Simulation summary

tetragonal NbMoRu2 [P4/mmm] (under biaxial strain of +0.75% in the (100) plane) was studied in MS2, where its density of states within about 0.2 eV of the Fermi energy equals 1.079 states/eV per atom, its E_strain equals 2.581 meV/atom and its mean in-plane stress (negative in compression) equals 3.646 GPa.
rhombohedral Ti4C3N [R-3m] was studied in GGA-PBE, where its density of states within about 0.2 eV of the Fermi energy equals 0.205 states/eV per atom.
Within revPBE, tetragonal NbSF2 [P4/mmm] (under biaxial strain of -4.5% in the (001) plane) is found to have a density of states within about 0.2 eV of the Fermi energy of 0.413 states/eV per atom, an average Fermi velocity of 5.445 10⁵ m/s, an E_strain of 75.03 meV/atom and a mean in-plane stress (negative in compression) of -15.18 GPa.
Within GGA-PBEsol, MgY4ScFe2 [R-3m] (on the lattice of MgY4ScOs2) is found to have a density of states within about 0.2 eV of the Fermi energy of 1.534 states/eV per atom, a DOS spin polarization near E_F of -46.69 % and a largest local magnetic moment (spin contribution) of 2.054 μB.
rhombohedral nickel monoaluminide (NiAl) [R-3m] (under biaxial strain of +4.5% in the (0001) plane) was studied in GGA-PBEsol, where its density of states within about 0.2 eV of the Fermi energy equals 0.392 states/eV per atom, its average Fermi velocity equals 6.638 10⁵ m/s, its E_strain equals 39.47 meV/atom and its mean in-plane stress (negative in compression) equals 10.51 GPa.
Within LAK, rhombohedral ordered Ta0.5Nb0.5C [R-3m] is found to have a density of states within about 0.2 eV of the Fermi energy of 0.318 states/eV per atom and an average Fermi velocity of 7.794 10⁵ m/s.
α-Ti [P63/mmc] was studied in WC, where its density of states within about 0.2 eV of the Fermi energy equals 1.071 states/eV per atom.
Within WC, CrB4 [Immm] is found to have a density of states within about 0.2 eV of the Fermi energy of 0.106 states/eV per atom.
Within optB86b-vdW+U, orthorhombic VWO4 [Cmmm] (pressurized to 5 GPa) is found to have a density of states within about 0.2 eV of the Fermi energy of 0.194 states/eV per atom, a DOS spin polarization near E_F of 28.46 % and a largest local magnetic moment (spin contribution) of 1.812 μB.
Within GGA-PBEsol, orthorhombic Ti4AgCu3 [Amm2] (under biaxial strain of +2% in the (001) plane) is found to have a density of states within about 0.2 eV of the Fermi energy of 0.604 states/eV per atom, an E_strain of 5.738 meV/atom and a mean in-plane stress (negative in compression) of 3.365 GPa.
orthorhombic PbSi3C2Ge2 [Cmm2] (-3% [001] uniaxial strain) was studied in r2SCAN meta-GGA, where its density of states within about 0.2 eV of the Fermi energy equals 0.255 states/eV per atom, its E_strain equals 5.969 meV/atom and its σ_uniaxial (tensile > 0) equals -3.810 GPa.
Within GGA-PBEsol, rhombohedral BaZrO2 [R3m] (-3% [0001] uniaxial strain) (remark: doubtful) is found to have a density of states within about 0.2 eV of the Fermi energy of 0.340 states/eV per atom.